{"compound": "InP:Al (F-43m, [Al] = 1.2×10²¹ cm⁻³, 6.25% of the In sublattice)", "system": "periodically repeated neutral impurity, at the pure host's r2SCAN+rVV10 lattice constants, SOC not included", "method": "HSE06 on r2SCAN geometries", "remark": "not checked against measurements", "ratio of doped to pristine conduction band velocity where E_F would lie with one electron per dopant, corrected for the array's zone folding": 0.98, "spectral weight of the unfolded conduction band at the level corresponding to one electron per dopant [%]": 97, "Al character of the conduction band at the Fermi level corresponding to one electron per dopant [%]": 1.8, "projection of the pristine host conduction band onto the atom the dopant replaces, at the Fermi energy assuming one electron per dopant [%]": 3.5}
{"compound": "clean amorphous HfO2 with adsorbed ZrCl4", "system": "molecular adsorption, coverage 0.84 nm⁻²", "method": "rev-vdW-DF2//r2SCAN+rVV10", "remark": "not checked against measurements; partly dissociated, with a bond stretched by over 18%; one small patch, and a learned potential made the glass; at best metastable, as a reacted form is lower in r2SCAN+rVV10", "energy of adsorption, negative when adsorption is favorable [eV]": -3.18}
{"compound": "gallium antimonide-I", "system": "Gd-on-Ga substitution", "method": "r2SCAN+rVV10", "Bader charge on Gd for defect charge state q = 0 [e]": 1.52}
{"compound": "elementary step Hf(NH2)F4* → HfF4* + NH2* on HfN(100) with mixed Hf/N termination", "method": "harmonic transition-state theory on optB88-vdW//rev-vdW-DF2", "remark": "the same calculation in rev-vdW-DF2 missed its lab check on barriers", "lg(k_fwd/s⁻¹) at 200 °C": -1.2, "lg(k_fwd/s⁻¹) at 300 °C": 1.2, "lg(k_fwd/s⁻¹) at 400 °C": 3.0, "base-10 logarithm of the per-site reverse rate constant in s⁻¹ at 300 °C and unit coverages": 10.1}
{"compound": "gaseous InMe2(nBu)", "system": "name: butyldimethylindium", "method": "G0W0@ωB97X-D3(BJ)//ωB97X-D3(BJ)", "remark": "not checked against measurements", "binding energy of occupied level 2, counted from the highest, with levels of like energy grouped [eV]": 9.2, "binding energy of occupied level 3, counted from the highest, with levels of like energy grouped [eV]": 11.7, "binding energy of occupied level 4, counted from the highest, with levels of like energy grouped [eV]": 12.2, "binding energy of occupied level 5, counted from the highest, with levels of like energy grouped [eV]": 12.7, "binding energy of occupied level 6, counted from the highest, with levels of like energy grouped [eV]": 13.5, "binding energy of occupied level 7, counted from the highest, with levels of like energy grouped [eV]": 14.0}
{"compound": "amorphous Al2O3 film on amorphous In3GaZn2O8", "system": "Zn atom (bonded to 4 O at 1.88 to 2.02 Å; 1.5 Å from the defect's centre; 2.3 Å into the amorphous In3GaZn2O8 from the interface) at an In vacancy with added H (charge -2; 2.3 Å into the amorphous In3GaZn2O8 from the interface) in a stack", "method": "r2SCAN ΔSCF on HSE06 geometries", "remark": "atoms' shifts narrowly missed their lab check; one small model of the interface; includes a wider rearrangement of the stack; atoms move off their sites", "Zn 2p binding energy shift relative to the average inside the defect-free amorphous In3GaZn2O8 [eV]": -0.49}
{"compound": "the reaction MoH2Cp2* → MoHCp2* + H* on Si-terminated tetragonal MoSi2(112) precovered with 7.3 H per nm²", "system": "1.65 nm² cell", "method": "optB88-vdW//rev-vdW-DF2", "remark": "the same calculation in rev-vdW-DF2 missed its lab check on clean surfaces' barriers; the surface itself rearranges; any barrier to entering the layer is left out", "transition-state level on the energy profile, with the gas-phase reactant as zero [eV]": -0.80}
{"compound": "dehydroxylated α-quartz SiO2(0001) with siloxane bridges", "system": "etch step (*O)3SiF + HCl(g) → (*O)2SiClF + *OH (HCl breaking the Si-O back bond; once the site has reacted with 1 HF), lateral cell size: 1.44 nm²", "method": "r2SCAN+rVV10", "newly formed Si–Cl bond distance in the product state [Å]": 2.03, "newly formed O–H bond distance in the product state [Å]": 0.96}
{"compound": "amorphous InGaZnO4 cooled from the melt at 3 K/ps", "system": "O atom (bonded to 2 In and 1 Zn; 1.54 Å from the defect) at interstitial H (charge -1; as a hydroxyl; nearest metals Ga at 2.3 Å, Zn at 2.4 Å, Zn at 2.5 Å, Zn at 2.6 Å and In at 2.6 Å)", "method": "LAK on r2SCAN geometries", "remark": "such values missed their lab check; a learned potential made the glass; it may ionize in a larger cell; metals trap two of the electrons, and in HSE06 such forms are almost never as stable as charge +1", "¹⁷O quadrupolar coupling constant C_Q [MHz]": 3.28}
{"compound": "MeCp-covered Ir(100)", "system": "periodic surface cell of 1.19 square nanometres", "method": "rev-vdW-DF2", "φ (coverage 0.8 nm⁻²) [eV]": 4.80, "average Bader charge per adsorbate at a coverage of 0.8 nm⁻² [e]": -0.11, "φ (coverage 1.7 nm⁻²) [eV]": 4.21, "average Bader charge per adsorbate at a coverage of 1.7 nm⁻² [e]": -0.19, "φ (coverage 2.5 nm⁻²) [eV]": 3.85, "average Bader charge per adsorbate at a coverage of 2.5 nm⁻² [e]": -0.28}
{"compound": "lone H ad-atom on Au(111)", "method": "transition-state theory on r2SCAN+rVV10", "remark": "this method missed its lab check on barriers; only a scale, as the barrier is under 3 kT", "rate constant k_hop(25 °C) per path, easiest direction [s⁻¹]": 1.6e+12, "rate constant k_hop(100 °C) per path, easiest direction [s⁻¹]": 2.3e+12, "rate constant k_hop(250 °C) per path, easiest direction [s⁻¹]": 3.7e+12, "rate constant k_hop(400 °C) per path, easiest direction [s⁻¹]": 4.7e+12}
{"compound": "reaction AlH(EtCp)* → AlH* + (EtCp)* on Al/Ru-terminated RuAl(110)", "method": "harmonic transition-state theory on RPBE//rev-vdW-DF2", "base-10 logarithm of the per-site reverse rate constant in s⁻¹ at 300 °C and unit coverages": 9.3}
{"compound": "Pca2₁ HfO2 with Ba on 6.25% and W on 6.25% of the cation sites", "system": "σ = 0, single SQS configuration, Hf28Ba2W2O64", "method": "r2SCAN+rVV10", "remark": "not checked against measurements", "ε_∞ (mean)": 4.86}
{"compound": "amorphous In-Ga-Zn-O (In:Ga:Zn = 1:4:1)", "system": "Zn atom (bonded to 4 O; 3.13 Å from the defect) at an O vacancy holding one H (charge -1; as H on metal; the missing O was bonded to 1 In, 1 Ga and 1 Zn; nearest metals Zn at 2.2 Å, Ga at 2.2 Å, In at 2.5 Å, Ga at 2.8 Å and Zn at 3.1 Å)", "method": "HSE06 on r2SCAN geometries", "remark": "such values missed their lab check; a learned potential made the glass; it may ionize in a larger cell; metals trap two of the electrons, and in HSE06 such forms are almost never as stable as charge +1", "⁶⁷Zn quadrupole coupling C_Q (eQV_zz/h) [MHz]": -18.3}
{"compound": "interstitial H near the Ge(001)/Al2O3 interface", "system": "0.2 Å into the Ge from interface 1, the upper (001) face of Ge against Al2O3, bonded to 1 O at charge +1, bonded to 1 Ge at charge -1", "method": "HSE06 hybrid DFT", "remark": "one site in one model; one charge is only metastable; its depth differs with its charge; this method missed its lab check", "(+1/-1) charge transition level above the Ge VBM [eV]": 0.84, "thermodynamic transition level (+1/-1), energy below the conduction band minimum of Ge [eV]": -0.18, "ε(+1/-1) − E_VBM, a-Al2O3 [eV]": 3.12, "separation between the amorphous Al2O3 conduction-band edge and the +1/-1 trap level, E_C − E_t [eV]": 2.32}
{"compound": "clean Al(111) surface", "system": "C atom (bonded to F and 2 C; one of 2 alike) of intact adsorbed hexafluorobutadiene, 0.91 nm⁻² coverage", "method": "r2SCAN ΔSCF on r2SCAN+rVV10 geometries", "remark": "its lab check passed, but had no case like this; at best metastable, as a reacted form is lower", "C 1s binding energy (referenced to the Fermi level, calibrated to one measured line) [eV]": 286.28}
{"compound": "magnesium zinc selenide (MgZn7Se8)", "space_group": "F-43m", "system": "Ge-on-Mg substitution, ordered structure, atoms exchanged with the bulk elements", "method": "r2SCAN with HSE06 band edges", "remark": "not checked against measurements", "defect formation enthalpy with the Fermi energy at midgap [eV]": 3.44, "equilibrium charge state for a mid-gap Fermi level [e]": 1}
{"compound": "bare TiO2(110) in the rutile structure", "system": "ordered monolayer of the alcohol C10H5F17O (R-OH → RO* + H*, R = 1H,1H,2H,2H-perfluorodecyl, H* on a surface anion), 2.61 molecules/nm², 1 per cell", "method": "BEEF-vdW on rev-vdW-DF2 geometries", "remark": "this kind of calculation missed its lab check; sensitive to the slab's thickness; such changes were mostly too negative", "ΔWF upon coating (vacuum-level offset, band bending not included) [eV]": -0.41}
{"compound": "amorphous SiOₓ with x = 1.5 (modelled as Si44O66)", "system": "one Ar atom, at one cell's lowest site, centred 3.01 Å from the nearest atom of the undisturbed glass, closest contact Ar to O 3.06 Å", "method": "PBE0-D3(BJ) on r2SCAN+rVV10 geometries", "remark": "not checked against measurements; the glass is a bond-switching model", "incorporation energy E_inc (free-gas reference, negative means bound) [eV]": -0.20}
{"compound": "N dangling bond back-bonded to two Si with H added, near the interface of Si3N4 with the polar faces of Al0.25Ga0.75N", "system": "amorphous Si3N4 on Al0.25Ga0.75N(000-1) (N face), interface no. 2, 2.6 Å from the interface into the Si3N4", "method": "HISS", "remark": "one site in one model; shallow levels aren't counted; a lower structure may be missing; a form with H as a separate proton is probably lower", "charge state stable throughout the band gap of Al0.25Ga0.75N [e]": 0.00}
{"compound": "HCHO* on cod-precovered Ru(0001) (1.3 cod/nm²)", "system": "1.59 nm² cell, cod: 1,5-cyclooctadiene", "method": "rev-vdW-DF2", "remark": "this method missed its lab check on clean surfaces", "E_ad (negative = bound) [eV]": -1.44}
{"compound": "lutetium monosilicide (LuSi)", "space_group": "Cmcm", "system": "atomic site-swapping disorder, degree of long-range order η = 0.75, 1 for perfect order, 0 for a random alloy, no lattice vibrations, isotropic average", "method": "PBEsol + Kubo-Greenwood", "remark": "not checked against measurements; the lattice partly rebuilt itself on relaxing; a cell changed shape, which a film might not allow; not fully relaxed", "residual electrical resistivity [μΩ·cm]": 190}
{"compound": "sphalerite (zinc sulfide)", "system": "Cl at an interstitial site", "method": "r2SCAN with HSE06 band edges", "remark": "a lower state may be missing", "maximum stable charge state [e]": 1, "minimum stable charge state [e]": -1}
{"compound": "reaction SiH2Cl2* → SiH2Cl* + Cl* on Ru/Si-terminated CsCl-type RuSi(110) with 3.1 PF3 per nm² preadsorbed", "system": "periodic surface cell of 0.97 square nanometres", "method": "RPBE//rev-vdW-DF2", "remark": "the barrier may be too high, as the path starts above the reactants' lowest state", "reverse activation energy relative to the separately adsorbed products [eV]": 0.80, "transition-state level on the energy profile, with the gas-phase reactant as zero [eV]": 1.06, "ΔΔE_TS (covered − clean, each vs. gas phase) [eV]": 0.84}
{"compound": "niobium phosphide (NbP)", "space_group": "I4_1md", "system": "free-standing (112) slab, 1.75 nm thick,, asymmetric slab of 16 atomic layers, Nb-terminated top surface", "method": "RPBE on rescaled r2SCAN geometries", "remark": "this method missed its lab check on elements' work functions", "work function Φ averaged over both faces [eV]": 3.92}
{"compound": "wurtzite aluminum nitride", "space_group": "P6_3mc", "system": "vanadium-on-Al substitution, total spin moment of 1 μB in the +1 charge state and 2 μB in the 0 charge state", "method": "HISS", "remark": "this method missed its lab check", "(+/0) donor level above the valence band [eV]": 2.40, "(+/0) donor level below the conduction band [eV]": 4.22}
{"compound": "4H-SiC", "space_group": "P63mc", "system": "S on C's site next to interstitial C, on the hexagonal site of C, net spin 1 μB at charge +1 and 0 μB at charge 0, in a metastable form at charge +1", "method": "DD-r2SCAN", "remark": "it has rearranged away from the named sites; one vibration describes it poorly; such values missed their lab check", "HR factor, q = +1, starting at the q = 0 geometry": 19, "ħΩ (charge +1, +1/0 configuration coordinate) [meV]": 35, "HR factor, q = 0, starting at the q = +1 geometry": 16, "ħΩ (charge 0, +1/0 configuration coordinate) [meV]": 57, "luminescence band width at 0 K for capture of a hole by the defect with charge 0 [eV]": 0.29}
{"compound": "polar orthorhombic (Pca21) HfO2 with La on 12.5% of the cation sites and F on 6.25% of the anion sites", "system": "σ = 0, Hf28La4O60F4 SQS (one configuration), monodomain, direction 1 = longest axis, direction 3 = +P defined from the fluorite structure", "method": "r2SCAN meta-GGA", "remark": "not checked against measurements", "stiffness matrix element C44 [GPa]": 81, "stiffness matrix element C55 [GPa]": 78, "stiffness matrix element C66 [GPa]": 102}
{"compound": "amorphous In-Ga-Zn-O (In:Ga:Zn = 1:1:2)", "system": "O atom (bonded to 3 In; to 4 In without the defect; 2.98 Å from the defect) at an O vacancy holding one H (charge -1; as H on metal; the missing O was bonded to 2 In and 2 Zn; nearest metals Zn at 1.7 Å, Zn at 2.0 Å, In at 2.1 Å, In at 2.1 Å and In at 3.1 Å)", "method": "r2SCAN meta-GGA", "remark": "not checked against measurements; a learned potential made the glass; it may ionize in a larger cell; metals trap two of the electrons, and in HSE06 such forms are almost never as stable as charge +1; without the cell's charged background, about 0.2 eV higher per unit of positive charge; with the core hole its sign may differ", "ΔE_B(O 1s, initial state) with respect to the pristine-film O average [eV]": -0.47, "O 1s BE shift (initial state only, same atom, defective minus pristine) [eV]": -0.14}
{"compound": "amorphous InZnO_x (In/Zn = 1/2)", "system": "Zn atom (bonded to 5 O; 3.87 Å from the defect) at an O vacancy holding one H (charge +1; as H on metal; the missing O was bonded to 4 Zn; nearest metals Zn at 1.8 Å, Zn at 1.8 Å, Zn at 2.0 Å, Zn at 2.4 Å and Zn at 3.1 Å)", "method": "r2SCAN meta-GGA", "remark": "such values missed their lab check; a learned potential made the glass", "⁶⁷Zn quadrupole coupling C_Q (eQV_zz/h) [MHz]": -11.8, "EFG asymmetry parameter η": 0.46}
{"compound": "wurtzite AlN with Zn on 16.7% of the cation sites and Ti on 16.7% of the cation sites", "system": "(0001) film at +3% biaxial strain, one quasi-random Al32Zn8Ti8N48 cell, lowest unconstrained path found for polarization reversal in 48 formula units", "method": "r2SCAN meta-GGA", "remark": "not checked against measurements", "polarisation switching barrier [meV per formula unit]": 65.0}
{"compound": "gaseous As(OH)", "system": "name: hydroxoarsenic", "method": "binary-encounter-Bethe (BEB) theory on G0W0 levels//ωB97X-D3(BJ)", "remark": "not checked against measurements", "total electron-impact ionization cross section Q_ion(10 eV) [Å²]": 0.256, "total electron-impact ionization cross section Q_ion(12 eV) [Å²]": 0.700, "total electron-impact ionization cross section Q_ion(15 eV) [Å²]": 1.50, "total electron-impact ionization cross section Q_ion(20 eV) [Å²]": 2.80, "total electron-impact ionization cross section Q_ion(30 eV) [Å²]": 4.55, "total electron-impact ionization cross section Q_ion(50 eV) [Å²]": 5.84}